Computed values

| formula | case | method | remark | result |
|---|---|---|---|---|
| porous OSG (SiCOH) with CH3/Si = 2/3 (Si27C18O45H54 cell) | one CH4 molecule, at rest in the lowest-energy site of one cell, centered 2.91 Å from the nearest atom of the pristine glass, shortest H–H contact 2.51 Å | r²SCAN+rVV10 | the glass is a bond-switching model | highest harmonic normal-mode frequency of the gas species with the glass network fixed 3130 cm⁻¹; 2nd highest guest harmonic frequency in the frozen-host approximation 3130 cm⁻¹; 3rd highest harmonic eigenfrequency of the guest with the glass immobilised 3130 cm⁻¹; 4th highest harmonic frequency from the guest-only partial Hessian 3010 cm⁻¹; 5th highest harmonic frequency from the guest-only partial Hessian 1550 cm⁻¹; 6th highest harmonic frequency from the guest-only partial Hessian 1540 cm⁻¹ |
| glassy phosphosilicate network of composition Si32P4O74 with 0.125 P atoms per Si | one CH4 molecule, bottleneck in one glass cell, saddle-point geometry, ring composition 7 Si + 2 P + 9 O, center-to-nearest-atom distance 1.8 Å in the unperturbed host, shortest contact r(H···O) = 2.02 Å | r²SCAN+rVV10 | the glass is a bond-switching model | 13th highest harmonic frequency from the guest-only partial Hessian 300 cm⁻¹; 14th highest harmonic frequency from the guest-only partial Hessian 270 cm⁻¹ |
| non-crystalline SiO2 | one NH3 molecule, guest at the saddle point in one glass model's migration bottleneck, inside a ring with 12 Si and 12 O members, centred 2.2 Å from the nearest atom before gas insertion, tightest contact H to O 2.10 Å | r²SCAN+rVV10 | a learned potential made the glass; a lower path may be missing | highest harmonic normal-mode frequency of the gas species with the glass network fixed 3690 cm⁻¹; 2nd highest guest harmonic frequency in the frozen-host approximation 3620 cm⁻¹; 3rd highest harmonic eigenfrequency of the guest with the glass immobilised 3510 cm⁻¹; 4th highest harmonic frequency from the guest-only partial Hessian 1660 cm⁻¹; 5th highest harmonic frequency from the guest-only partial Hessian 1640 cm⁻¹; 6th highest harmonic frequency from the guest-only partial Hessian 1100 cm⁻¹ |
| amorphous SiOCN with 11 at.% H (Si40O40N18C10H14 model) | one Xe atom, static geometry at the minimum-energy site of one simulation cell, centre 2.82 Å from the closest atom of the guest-free glass, closest contact Xe···H = 2.84 Å | r²SCAN+rVV10 | the glass is a bond-switching model | highest harmonic normal-mode frequency of the gas species with the glass network fixed 80 cm⁻¹; 2nd highest guest harmonic frequency in the frozen-host approximation 60 cm⁻¹; 3rd highest harmonic eigenfrequency of the guest with the glass immobilised 40 cm⁻¹ |
| amorphous SiBCN with 8 at.% H (Si28B24N54C8H10 model) | one NH3 molecule, static geometry at the minimum-energy site of one simulation cell, centre 1.83 Å from the closest atom of the guest-free glass, closest contact N···Si = 1.88 Å | r²SCAN+rVV10 | the glass is a bond-switching model; bonds of the glass change; for the intact gas, which may also react with the glass; counted from a lower form of the glass | highest harmonic normal-mode frequency of the gas species with the glass network fixed 3460 cm⁻¹; 2nd highest guest harmonic frequency in the frozen-host approximation 3390 cm⁻¹; 3rd highest harmonic eigenfrequency of the guest with the glass immobilised 2960 cm⁻¹; 4th highest harmonic frequency from the guest-only partial Hessian 1630 cm⁻¹; 5th highest harmonic frequency from the guest-only partial Hessian 1580 cm⁻¹; 6th highest harmonic frequency from the guest-only partial Hessian 1340 cm⁻¹ |
| non-crystalline AlN | one Ne atom, static geometry at the minimum-energy site of one simulation cell, centre 2.05 Å from the closest atom of the guest-free glass, closest contact Ne···N = 2.55 Å | r²SCAN+rVV10 | a learned potential made the glass; bonds of the glass change | highest harmonic normal-mode frequency of the gas species with the glass network fixed 260 cm⁻¹; 2nd highest guest harmonic frequency in the frozen-host approximation 190 cm⁻¹; 3rd highest harmonic eigenfrequency of the guest with the glass immobilised 150 cm⁻¹ |
| organosilicate glass (SiCOH) with CH2 as a quarter of its bridges (modelled as Si32C16O48H32) | one Ne atom, at one cell's bottleneck, in a ring of 7 Si and 7 O atoms, centred 2.46 Å from the nearest atom of the undisturbed glass, closest contact Ne to O 2.57 Å, at the transition state | r²SCAN+rVV10 | the glass is a bond-switching model | highest harmonic normal-mode frequency of the gas species with the glass network fixed 190 cm⁻¹; 2nd highest guest harmonic frequency in the frozen-host approximation 150 cm⁻¹ |
| amorphous hydrogenated silicon carbide (a-SiC:H) containing 42 at.% hydrogen (Si40C44H60 model) | one N2 molecule, in the transition state at the diffusion bottleneck of one model cell, within a ring of 9 silicon and 9 carbon atoms, centred 1.45 Å from the nearest atom of the undistorted glass, with a closest contact of 1.95 Å between N and H | r²SCAN+rVV10 | the glass is a bond-switching model | highest harmonic normal-mode frequency of the gas species with the glass network fixed 2380 cm⁻¹; 2nd highest guest harmonic frequency in the frozen-host approximation 340 cm⁻¹; 3rd highest harmonic eigenfrequency of the guest with the glass immobilised 330 cm⁻¹; 4th highest harmonic frequency from the guest-only partial Hessian 230 cm⁻¹; 5th highest harmonic frequency from the guest-only partial Hessian 210 cm⁻¹ |